Relaxed structures from a DFT study of interstitial O near the interface of SiO2 on Si(111)

They can include metastable forms and reference structures, such as a clean host or a free molecule. Learned potentials proposed many of the starting structures, and made any amorphous part.

A periodic cell (H6O86Si182, charge -1, net moment 1 μB), relaxed in r2SCAN:
274
Lattice="11.5491 0 0 0 13.3358 0 -0.2515 0.7446 30.4363" pbc="T T T"
Si 7.6 0.183 0.64
Si 9.534 3.619 0.571
Si 11.43 0.274 0.692
Si 1.949 3.442 0.728
Si 0.03 6.893 0.721
Si 3.755 6.93 0.738
Si 1.851 10.27 0.705
Si 5.611 10.329 0.677
Si 9.581 10.256 0.652
Si 3.772 0.378 0.773
Si 5.669 3.592 0.803
Si 7.617 6.849 0.842
Si 7.589 9.163 1.342
Si 7.637 2.448 1.383
Si 11.453 2.5 1.437
Si 1.841 12.512 1.429
Si 1.895 5.71 1.475
Si 9.609 5.802 1.481
Si 11.487 9.131 1.468
Si 3.753 9.152 1.509
Si 5.663 12.514 1.504
Si 9.533 12.462 1.472
Si 5.66 5.809 1.572
Si 3.814 2.492 1.738
Si 7.614 9.152 3.745
Si 7.64 2.459 3.775
Si 11.468 2.486 3.814
Si 1.87 5.766 3.839
Si 9.585 5.794 3.833
Si 11.473 9.135 3.822
Si 1.844 12.49 3.804
Si 9.541 12.471 3.826
Si 5.685 5.814 3.902
Si 3.772 9.148 3.855
Si 5.684 12.49 3.856
Si 3.789 2.481 4.029
Si 9.55 1.361 4.606
Si 7.639 4.685 4.589
Si 11.488 4.687 4.645
Si 1.846 8.009 4.601
Si 9.531 8.033 4.583
Si 5.707 8.052 4.625
Si 3.754 11.375 4.632
Si 7.613 11.355 4.601
Si 11.472 11.364 4.6
Si 1.822 1.356 4.652
Si 5.737 1.359 4.669
Si 3.777 4.714 4.716
Si 7.64 4.693 6.949
Si 1.834 1.354 7.009
Si 5.725 1.354 7.012
Si 9.551 1.362 6.97
Si 3.783 4.71 7.041
Si 11.488 4.694 6.994
Si 1.851 8.02 6.958
Si 5.709 8.046 6.984
Si 9.542 8.027 6.952
Si 3.766 11.37 6.992
Si 7.625 11.354 6.965
Si 11.471 11.363 6.958
Si 9.551 10.244 7.75
Si 7.639 0.234 7.772
Si 11.457 0.237 7.782
Si 3.776 0.256 7.786
Si 1.856 3.583 7.785
Si 5.723 3.588 7.76
Si 9.552 3.587 7.756
Si 3.777 6.937 7.779
Si 7.623 6.913 7.76
Si 11.472 6.925 7.754
Si 1.833 10.241 7.75
Si 5.697 10.264 7.778
Si 1.869 3.591 10.13
Si 5.734 3.587 10.102
Si 9.559 3.596 10.106
Si -0.066 6.926 10.114
Si 3.775 6.925 10.129
Si 7.622 6.912 10.125
Si 1.827 10.235 10.106
Si 9.555 10.241 10.11
Si 5.702 10.263 10.138
Si 7.635 13.572 10.124
Si 11.456 13.574 10.139
Si 3.779 0.258 10.153
Si -0.068 2.482 10.872
Si 3.812 2.503 10.904
Si 7.647 2.463 10.889
Si 1.851 5.812 10.924
Si 5.689 5.796 10.912
Si 9.562 5.822 10.897
Si -0.09 9.13 10.949
Si 3.759 9.15 10.89
Si 7.632 9.14 10.902
Si 9.531 12.447 10.933
Si 1.839 12.451 10.89
Si 5.707 12.483 10.941
Si -0.05 2.497 13.206
Si 7.677 2.47 13.236
Si 9.586 5.826 13.249
Si 3.748 9.147 13.232
Si 1.834 12.439 13.239
Si 3.843 2.529 13.257
Si 1.84 5.802 13.289
Si 5.683 5.781 13.273
Si -0.102 9.123 13.331
Si 7.64 9.146 13.26
Si 9.51 12.447 13.293
Si 5.708 12.496 13.309
Si 1.902 1.366 13.851
Si 5.687 8.035 13.933
Si 9.608 1.353 13.996
Si 7.666 4.702 13.962
Si 3.772 11.357 14.035
Si 5.754 1.406 14.075
Si -0.079 4.688 14.095
Si 1.853 8.022 14.082
Si -0.117 11.359 14.077
Si 3.743 4.73 14.171
Si 9.508 8.012 14.154
Si 7.585 11.335 14.15
Si 1.984 1.359 16.137
Si 5.654 8.018 16.244
Si 9.774 1.401 16.313
Si 7.681 4.675 16.274
Si 5.757 1.494 16.43
Si 1.832 8.044 16.447
Si 3.739 11.366 16.384
Si 11.369 11.352 16.443
Si 11.329 4.651 16.455
Si 7.51 11.218 16.52
Si 3.657 4.763 16.601
Si 9.471 7.963 16.561
Si 0.13 13.602 17.023
Si 1.711 3.478 17.138
Si 5.695 3.758 17.11
Si 1.768 10.288 17.108
Si 3.864 13.61 17.057
Si 7.431 6.817 17.153
Si -0.072 6.89 17.215
Si 3.805 7.052 17.296
Si 5.535 10.126 17.253
Si 9.454 10.194 17.325
Si 7.813 1.135 17.51
Si 9.366 3.499 17.503
O 8.253 2.478 18.369
H 3.764 13.623 18.536
O 0.506 0.471 18.629
O 1.518 3.003 18.732
O 5.954 4.025 18.729
O 6.893 6.558 18.72
O 1.7 10.372 18.747
O 7.53 13.326 18.653
O 9.967 4.191 18.922
O 4.126 7.427 18.903
O 5.283 9.819 18.881
O 9.435 10.059 18.982
Si 1.154 1.648 19.533
Si 6.521 5.242 19.628
Si 0.127 6.895 19.564
Si 4.566 8.7 19.844
H 1.158 5.906 19.96
O 0.613 8.371 20.116
O 10.228 6.441 20.227
Si 1.666 9.611 20.164
Si 8.034 13.188 20.168
O 2.475 1.083 20.28
Si 9.525 4.954 20.273
O 9.547 13.708 20.326
O 7.909 4.936 20.401
O 3.185 9.196 20.528
Si 8.914 10.343 20.483
O 7.938 11.624 20.514
O 0.073 1.929 20.701
O 5.301 5.438 20.696
O 5.567 8.442 21.122
O 8.052 9.145 21.14
O 7.147 0.691 21.19
O 1.221 10.707 21.264
Si 10.611 0.889 21.413
O 10.17 10.616 21.439
O 4.716 1.454 21.528
O 10.057 4.255 21.622
Si 3.122 1.494 21.689
Si -0.058 11.304 22.028
O -0.157 12.915 21.951
O 2.664 2.995 22.108
Si 6.726 9.098 22.069
Si 6.032 0.943 22.289
Si 5.188 5.526 22.297
O 9.95 1.778 22.607
O 1.437 6.991 22.585
O 6.289 10.555 22.617
O 6.66 6.045 22.705
O 3.963 6.483 22.792
Si 10.375 3.332 22.884
H 0.628 7.361 22.943
O 2.643 13.813 22.869
O 5.068 4.117 23.094
O 5.673 12.973 23.14
O 6.589 2.027 23.339
O 0.374 3.38 23.251
Si 1.942 3.423 23.497
O 7.087 8.366 23.493
Si 2.554 6.409 23.603
O 0.049 10.885 23.575
Si 6.07 11.587 23.827
O 2.354 4.87 24.011
Si 7.028 6.851 24.037
Si 5.965 3.269 24.134
O 9.669 3.924 24.203
Si 2.268 0.768 24.424
O 2.35 2.362 24.653
O 8.429 6.294 24.659
O 0.75 13.659 24.703
O 7.186 4.049 24.822
O 4.841 11.158 24.778
O 7.358 11.775 24.813
H 9.87 13.069 24.854
O 2.404 7.171 25.036
Si 0.752 10.616 24.985
O 2.331 10.915 24.968
Si 8.619 4.725 25.093
O 5.787 6.578 25.07
O 0.605 9.053 25.314
O 5.017 2.811 25.361
O 3.307 13.313 25.38
Si 3.569 11.727 25.584
Si 11.106 13.079 25.631
Si 1.488 7.958 26.104
O 0.043 11.583 26.072
Si 7.557 11.98 26.41
O 9.043 4.641 26.652
Si 5.722 6.24 26.653
O 7.535 13.544 26.818
Si 5.075 3.218 26.923
O 8.956 11.293 26.864
O 10.894 13.987 26.942
O 0.356 7.138 26.952
O 5.772 4.677 27.051
O 7.038 6.994 27.168
O 2.478 8.613 27.208
O 6.39 11.249 27.226
O 3.795 11.477 27.172
O 4.361 6.794 27.292
O 3.612 3.281 27.577
O 5.905 2.096 27.726
O 10.918 3.16 27.826
O 10.638 9.374 27.791
O 1.538 1.747 27.912
O 8.473 2.4 27.866
Si 9.4 3.707 27.921
Si 7.296 1.326 27.962
Si -0.063 1.656 28.042
Si 3.773 8.094 28.027
O 4.91 9.233 28.014
Si 5.046 10.841 27.983
O 9.478 7.047 28.08
Si 10.915 7.785 28.066
Si 9.31 10.272 28.066
O 8.071 9.23 28.217
Si 7.977 7.618 28.284
Si 2.668 2.605 28.685
O 9.209 4.452 29.349
O 9.454 11.108 29.439
O 7.294 14.012 29.44
O 11.063 1.065 29.485
O 0.022 7.604 29.524
O 3.387 7.701 29.533
O 5.108 11.358 29.503
O 3.498 1.549 29.604
O 1.971 3.789 29.569
H 1.62 10.974 29.648
O 7.289 7.224 29.674
H 5.252 4.357 29.758

A periodic cell (H6O86Si182, charge -2), relaxed in r2SCAN:
274
Lattice="11.5491 0 0 0 13.3358 0 -0.2515 0.7446 30.4363" pbc="T T T"
Si 9.509 3.629 0.569
Si 7.577 0.201 0.656
Si 11.402 0.289 0.703
Si 1.923 3.456 0.733
Si 0 6.904 0.736
Si 1.817 10.282 0.722
Si 5.578 10.336 0.701
Si 9.552 10.262 0.676
Si 3.745 0.393 0.779
Si 5.638 3.603 0.814
Si 3.72 6.946 0.751
Si 7.586 6.861 0.854
Si 7.612 2.464 1.392
Si 11.427 2.514 1.442
Si 7.559 9.172 1.361
Si 1.815 12.527 1.438
Si 1.865 5.72 1.486
Si 9.579 5.811 1.486
Si 11.459 9.14 1.49
Si 3.719 9.164 1.529
Si 5.637 12.527 1.509
Si 9.508 12.473 1.483
Si 5.628 5.821 1.58
Si 3.784 2.503 1.749
Si 7.62 2.469 3.785
Si 11.448 2.493 3.822
Si 9.563 5.801 3.843
Si 11.453 9.139 3.844
Si 7.593 9.157 3.761
Si 1.823 12.497 3.815
Si 9.523 12.477 3.838
Si 1.849 5.771 3.851
Si 5.661 5.819 3.915
Si 3.749 9.154 3.873
Si 5.664 12.496 3.863
Si 3.765 2.485 4.04
Si 9.535 1.366 4.607
Si 7.622 4.691 4.596
Si 11.469 4.691 4.647
Si 1.829 8.009 4.608
Si 9.514 8.037 4.595
Si 5.69 8.054 4.629
Si 3.739 11.382 4.636
Si 7.597 11.359 4.604
Si 11.456 11.368 4.609
Si 1.803 1.359 4.658
Si 5.721 1.363 4.668
Si 3.758 4.714 4.724
Si 1.822 1.349 7.016
Si 5.715 1.352 7.014
Si 9.543 1.359 6.97
Si 7.631 4.693 6.959
Si 11.476 4.689 6.996
Si 1.845 8.015 6.964
Si 5.703 8.043 6.986
Si 9.536 8.025 6.966
Si 7.617 11.349 6.968
Si 3.757 11.368 6.997
Si 11.463 11.361 6.97
Si 3.77 4.702 7.052
Si 1.83 10.233 7.744
Si 7.635 0.228 7.763
Si 11.448 0.234 7.783
Si 3.771 0.253 7.781
Si 1.843 3.575 7.787
Si 5.718 3.582 7.756
Si 9.547 3.579 7.75
Si 3.777 6.93 7.77
Si 7.619 6.91 7.761
Si 11.472 6.917 7.752
Si 9.546 10.243 7.756
Si 5.693 10.259 7.769
Si 1.864 3.573 10.136
Si 5.742 3.571 10.1
Si 9.567 3.576 10.102
Si -0.042 6.906 10.112
Si 3.796 6.908 10.117
Si 7.637 6.901 10.128
Si 1.842 10.216 10.099
Si 5.713 10.247 10.128
Si 9.567 10.232 10.12
Si 3.787 13.58 10.148
Si 7.645 13.556 10.114
Si 11.461 13.56 10.144
Si 7.661 2.442 10.877
Si -0.07 2.46 10.894
Si 3.815 2.49 10.885
Si 1.886 5.793 10.91
Si 5.708 5.777 10.901
Si 9.583 5.801 10.873
Si -0.072 9.107 10.93
Si 3.779 9.128 10.875
Si 7.644 9.128 10.899
Si 1.852 12.432 10.869
Si 9.542 12.44 10.939
Si 5.723 12.463 10.916
Si 7.684 2.432 13.226
Si -0.053 2.461 13.242
Si 3.839 2.512 13.235
Si 9.614 5.802 13.221
Si 3.78 9.118 13.216
Si 1.853 12.408 13.214
Si 1.917 5.786 13.278
Si 5.714 5.756 13.263
Si -0.073 9.088 13.307
Si 7.657 9.121 13.26
Si 9.53 12.436 13.31
Si 5.732 12.461 13.281
Si 1.915 1.33 13.834
Si 7.698 4.667 13.927
Si 5.712 8.002 13.936
Si 5.742 1.377 14.014
Si -0.017 4.687 14.027
Si -0.089 11.322 14.045
Si 3.8 11.328 13.996
Si 9.596 1.337 14.081
Si 1.889 8.001 14.069
Si 9.538 7.978 14.116
Si 7.612 11.304 14.149
Si 3.809 4.69 14.201
Si 1.956 1.297 16.118
Si 7.717 4.691 16.241
Si 5.673 7.993 16.253
Si 3.791 11.339 16.338
Si 9.63 1.058 16.439
Si 5.763 1.392 16.359
Si 0.073 4.758 16.375
Si 1.925 8.009 16.438
Si -0.113 11.24 16.401
Si 9.501 7.91 16.513
Si 7.548 11.204 16.562
Si 3.829 4.672 16.667
Si 0.145 13.467 17.028
Si 3.844 13.573 17.031
Si 1.847 3.408 17.148
Si 7.452 6.803 17.148
Si 1.856 10.247 17.083
Si 7.577 13.471 17.114
Si 5.889 3.615 17.204
Si -0.009 6.951 17.238
Si 5.561 10.095 17.249
Si 3.868 6.995 17.344
Si 9.515 10.11 17.298
O 9.624 2.365 17.446
Si 9.673 3.981 17.362
H 3.79 13.59 18.513
O 0.514 13.736 18.633
O 1.535 2.951 18.725
O 6.938 6.486 18.72
O 1.776 10.402 18.72
O 7.413 13.759 18.739
O 6.271 3.871 18.816
O 9.818 4.43 18.927
O 5.287 9.832 18.884
O 4.136 7.441 18.951
O 9.55 9.902 18.957
Si 1.15 1.595 19.52
Si 0.158 6.977 19.599
Si 6.603 5.208 19.683
Si 4.569 8.735 19.863
H 1.151 5.957 20.01
O 0.66 8.444 20.135
O 7.969 11.621 20.118
Si 8.001 13.231 20.124
Si 1.698 9.694 20.156
O 2.463 1.035 20.288
O 10.249 6.597 20.295
O 9.504 13.756 20.332
Si 9.541 5.124 20.352
Si 8.935 10.355 20.378
O 7.942 5.059 20.591
O 3.204 9.264 20.562
O 0.061 1.934 20.666
O 5.31 5.377 20.669
O 5.573 8.49 21.142
O 8.049 9.227 21.125
O 1.195 10.814 21.206
O 7.147 13.782 21.349
Si 10.575 0.942 21.408
O 10.12 10.748 21.386
O 4.72 1.385 21.516
O 10.204 4.337 21.584
Si 3.123 1.445 21.689
Si -0.087 11.369 22.003
O 11.35 12.982 21.993
O 2.678 2.951 22.113
Si 6.733 9.172 22.067
Si 5.153 5.529 22.273
Si 6.001 0.887 22.351
O 9.904 1.875 22.563
O 1.338 6.905 22.608
O 6.317 10.651 22.59
O 6.584 6.128 22.7
O 3.89 6.458 22.729
Si 10.405 3.4 22.869
O 2.637 13.771 22.87
H 0.59 7.364 22.996
O 5.066 4.129 23.084
O 6.582 2.041 23.307
O 0.391 3.325 23.283
O 5.567 13.007 23.297
Si 1.964 3.38 23.509
O 7.072 8.433 23.492
O 0.033 10.865 23.524
Si 2.509 6.372 23.595
Si 6.039 11.589 23.873
O 2.369 4.83 24.018
Si 6.974 6.915 24.038
Si 5.966 3.278 24.121
O 9.684 4.053 24.146
Si 2.28 0.726 24.432
O 8.376 6.347 24.647
O 2.384 2.32 24.656
O 0.758 13.64 24.716
O 7.198 4.066 24.778
O 4.821 11.064 24.789
O 7.333 11.771 24.844
H 9.867 13.099 24.845
Si 0.721 10.598 24.948
O 2.301 10.898 24.942
O 2.37 7.149 25.02
Si 8.607 4.781 25.073
O 5.74 6.635 25.073
O 5.027 2.811 25.348
O 0.583 9.033 25.274
O 3.318 13.262 25.376
Si 3.552 11.671 25.586
Si 11.097 13.075 25.634
O 0.002 11.557 26.032
Si 1.463 7.951 26.093
Si 7.531 11.993 26.442
O 9.04 4.668 26.624
Si 5.692 6.257 26.656
O 7.504 13.56 26.824
Si 5.052 3.225 26.915
O 8.934 11.315 26.887
O 5.754 4.686 27.01
O 0.331 7.148 26.952
O 10.897 13.968 26.952
O 7.016 6.994 27.169
O 2.467 8.613 27.177
O 6.355 11.267 27.247
O 3.758 11.435 27.173
O 4.33 6.785 27.31
O 3.585 3.292 27.558
O 5.872 2.107 27.727
O 8.433 2.434 27.811
O 10.888 3.159 27.786
O 10.613 9.384 27.781
O 1.517 1.768 27.91
Si 9.378 3.726 27.902
Si 7.271 1.349 27.967
Si -0.082 1.665 28.047
Si 3.743 8.095 28.036
O 4.898 9.219 28.006
Si 5.018 10.829 28.004
O 9.453 7.059 28.076
Si 10.891 7.797 28.075
Si 9.287 10.278 28.081
O 8.044 9.238 28.196
Si 7.951 7.627 28.29
Si 2.648 2.626 28.689
O 9.191 4.455 29.334
O 7.291 14.05 29.444
O 11.033 1.092 29.487
O -0.007 7.621 29.53
O 3.338 7.728 29.536
O 9.428 11.101 29.455
O 5.063 11.345 29.517
O 3.475 1.569 29.603
O 1.952 3.813 29.563
O 7.26 7.244 29.676
H 1.582 10.981 29.663
H 5.221 4.366 29.766

A periodic cell (H6O86Si182, charge -2), relaxed in r2SCAN:
274
Lattice="11.5491 0 0 0 13.3358 0 -0.2515 0.7446 30.4363" pbc="T T T"
Si 9.512 3.631 0.595
Si 7.575 0.206 0.658
Si 11.412 0.293 0.696
Si 1.924 3.467 0.743
Si 0.007 6.912 0.735
Si 3.729 6.937 0.728
Si 1.817 10.291 0.716
Si 5.578 10.347 0.697
Si 9.561 10.272 0.671
Si 3.749 0.404 0.786
Si 5.638 3.608 0.821
Si 7.589 6.862 0.838
Si 7.561 9.178 1.342
Si 7.609 2.468 1.403
Si 11.431 2.516 1.45
Si 1.819 12.534 1.439
Si 1.87 5.73 1.489
Si 9.582 5.822 1.488
Si 11.461 9.148 1.49
Si 3.719 9.161 1.506
Si 5.637 12.535 1.517
Si 9.511 12.484 1.476
Si 5.632 5.827 1.579
Si 3.784 2.512 1.759
Si 7.586 9.17 3.748
Si 7.611 2.481 3.794
Si 11.442 2.504 3.827
Si 9.556 5.82 3.845
Si 11.445 9.153 3.842
Si 1.817 12.511 3.815
Si 9.516 12.493 3.832
Si 1.844 5.786 3.853
Si 5.656 5.833 3.913
Si 3.742 9.163 3.856
Si 5.657 12.511 3.868
Si 3.758 2.499 4.049
Si 9.526 1.379 4.611
Si 7.614 4.708 4.599
Si 11.462 4.707 4.645
Si 1.821 8.027 4.605
Si 5.682 8.07 4.623
Si 9.504 8.057 4.594
Si 3.73 11.39 4.631
Si 7.59 11.372 4.598
Si 11.447 11.384 4.606
Si 1.795 1.371 4.664
Si 5.711 1.378 4.678
Si 3.752 4.731 4.727
Si 1.806 1.368 7.021
Si 5.7 1.373 7.022
Si 9.526 1.378 6.975
Si 7.616 4.717 6.962
Si 11.46 4.712 6.995
Si 1.827 8.04 6.959
Si 5.685 8.064 6.982
Si 9.517 8.053 6.967
Si 3.741 11.386 6.993
Si 7.602 11.369 6.962
Si 11.445 11.383 6.967
Si 3.756 4.724 7.055
Si 9.531 3.601 7.749
Si 11.453 6.943 7.745
Si 1.812 10.258 7.743
Si 7.618 0.244 7.766
Si 3.754 0.27 7.784
Si 11.431 0.253 7.786
Si 1.826 3.596 7.785
Si 5.704 3.605 7.764
Si 7.601 6.937 7.765
Si 3.756 6.955 7.766
Si 5.677 10.281 7.765
Si 9.528 10.271 7.762
Si 1.838 3.597 10.133
Si 5.723 3.6 10.109
Si 9.543 3.604 10.099
Si -0.075 6.943 10.103
Si 3.758 6.942 10.111
Si 7.61 6.939 10.135
Si 1.813 10.249 10.097
Si 5.689 10.276 10.123
Si 9.54 10.273 10.13
Si 7.62 13.576 10.117
Si 11.436 13.583 10.146
Si 3.764 0.269 10.151
Si 3.791 2.517 10.882
Si 7.643 2.459 10.875
Si 11.452 2.482 10.885
Si 1.843 5.821 10.899
Si 5.67 5.818 10.889
Si 9.559 5.831 10.87
Si 11.448 9.144 10.933
Si 3.75 9.163 10.867
Si 7.619 9.169 10.908
Si 1.827 12.461 10.877
Si 5.695 12.485 10.925
Si 9.517 12.479 10.965
Si 7.667 2.445 13.224
Si -0.08 2.48 13.23
Si 3.812 2.541 13.23
Si 5.658 5.809 13.245
Si 9.58 5.835 13.217
Si 3.745 9.158 13.207
Si 1.823 12.44 13.225
Si 1.85 5.816 13.262
Si -0.11 9.132 13.312
Si 7.628 9.178 13.272
Si 5.698 12.483 13.292
Si 9.501 12.492 13.346
Si 1.889 1.363 13.835
Si 7.647 4.694 13.848
Si 5.682 8.056 13.929
Si 5.718 1.398 14.003
Si -0.069 4.688 14.028
Si 1.854 8.033 14.042
Si 3.761 11.356 14.022
Si 9.586 1.389 14.134
Si 9.5 8.014 14.11
Si 11.43 11.366 14.066
Si 3.746 4.731 14.159
Si 7.585 11.361 14.19
Si 1.94 1.348 16.12
Si 7.384 4.844 16.107
Si 5.602 8.143 16.242
Si 5.733 1.421 16.343
Si 0.03 4.704 16.379
Si 1.851 8.038 16.402
Si 11.386 11.34 16.427
Si 3.716 11.371 16.373
Si 9.665 1.35 16.535
Si 9.441 7.943 16.499
Si 3.7 4.763 16.6
Si 7.54 11.348 16.619
Si 3.816 13.602 17.024
Si 1.831 3.446 17.146
Si 5.668 3.661 17.084
Si 7.341 6.915 17.102
Si 1.769 10.263 17.105
Si 0.114 13.579 17.075
O 8.514 4.287 17.175
Si -0.073 6.924 17.164
Si 7.627 13.663 17.19
Si 3.823 7.068 17.301
Si 5.525 10.213 17.29
Si 9.487 10.159 17.295
Si 9.903 3.526 17.456
H 3.78 13.635 18.505
O 1.568 2.984 18.737
O 6.092 3.889 18.677
O 6.92 6.491 18.673
O 1.673 10.291 18.749
O 0.558 13.782 18.673
O 7.452 0.556 18.825
O 4.134 7.438 18.913
O 5.244 9.859 18.911
O 9.572 9.938 18.951
O 10.11 3.71 19.088
Si 0.205 6.801 19.479
Si 1.226 1.629 19.555
Si 6.613 5.149 19.553
H 1.288 5.843 19.808
Si 4.551 8.714 19.856
O 10.334 6.207 20.084
O 0.624 8.258 20.128
O 8.014 11.684 20.089
Si 1.637 9.536 20.165
Si 8.063 13.292 20.175
O 2.571 1.085 20.276
Si 9.626 4.744 20.254
O 8.012 4.807 20.292
Si 8.927 10.38 20.36
O 9.569 13.818 20.391
O 5.402 5.356 20.637
O 3.162 9.17 20.557
O 0.186 1.914 20.763
O 8.009 9.241 21.043
O 5.559 8.461 21.132
O 1.139 10.613 21.257
O 10.072 10.724 21.43
O 7.23 13.776 21.441
Si 10.692 0.9 21.465
O 4.797 1.391 21.556
Si 3.197 1.46 21.703
O 10.06 4.206 21.702
O -0.102 12.893 21.942
Si 6.738 9.135 22.038
Si -0.098 11.281 22.026
O 2.751 2.956 22.152
Si 5.264 5.486 22.238
Si 6.046 0.853 22.412
O 1.467 6.741 22.546
O 6.325 10.596 22.608
O 10.098 1.763 22.712
O 6.717 6.052 22.653
O 4.016 6.418 22.741
H 0.646 7.096 22.891
O 2.674 13.769 22.855
Si 10.469 3.332 22.973
O 5.176 4.075 23.029
O 0.475 3.486 23.281
O 5.56 12.945 23.291
O 6.614 1.959 23.429
O 7.144 8.372 23.434
Si 2.041 3.39 23.547
Si 2.627 6.32 23.598
O -0.008 10.846 23.568
Si 6.045 11.54 23.884
Si 7.074 6.856 23.993
Si 6.008 3.26 24.144
O 2.55 4.794 24.104
O 9.757 3.919 24.289
Si 2.292 0.694 24.415
O 8.47 6.291 24.624
O 2.372 2.282 24.675
O 0.77 13.594 24.68
O 7.242 4.042 24.798
O 4.828 11.014 24.802
O 2.303 10.874 24.933
O 7.337 11.748 24.853
H 9.878 13.07 24.867
O 5.835 6.584 25.028
O 2.393 7.158 24.98
Si 0.721 10.582 24.971
Si 8.658 4.735 25.113
O 0.587 9.018 25.294
O 5.011 2.88 25.355
O 3.331 13.229 25.359
Si 3.556 11.639 25.582
Si 11.12 13.063 25.636
Si 1.49 7.934 26.08
O 0.031 11.554 26.065
Si 7.542 11.981 26.449
Si 5.754 6.267 26.623
O 9.031 4.676 26.68
O 7.517 13.549 26.831
Si 5.078 3.262 26.927
O 8.947 11.305 26.888
O 10.943 13.99 26.933
O 5.81 4.707 27.035
O 0.365 7.133 26.957
O 7.058 7.04 27.136
O 4.38 6.81 27.24
O 2.497 8.598 27.162
O 3.76 11.417 27.172
O 6.364 11.259 27.257
O 3.62 3.335 27.59
O 5.899 2.119 27.704
O 8.466 2.41 27.84
O 10.907 3.17 27.807
O 10.64 9.38 27.78
O 1.548 1.796 27.905
Si 9.391 3.717 27.936
Si 7.284 1.344 27.968
Si -0.05 1.677 28.044
Si 3.775 8.08 28.018
O 4.911 9.221 28.041
Si 5.023 10.831 28.012
O 9.481 7.059 28.082
Si 10.922 7.793 28.072
Si 9.319 10.28 28.087
O 8.077 9.243 28.234
Si 7.98 7.631 28.291
Si 2.67 2.651 28.699
O 9.195 4.448 29.363
O 7.271 14.048 29.448
O 11.067 1.088 29.479
O 0.018 7.626 29.532
O 3.368 7.667 29.509
O 9.466 11.117 29.452
O 5.061 11.373 29.516
O 3.491 1.587 29.612
O 1.958 3.829 29.574
O 7.268 7.225 29.662
H 1.57 10.998 29.658
H 5.22 4.369 29.774
